compound & space group & case & theory & remark & B0 [GPa] \\
\hline
Mo₂NiPt & No. 10 & superlattice period 2 + 2 & EAM (force field) & doubtful: it relaxed to a cell whose proportions differ from the given one's by over 8% & 153 \\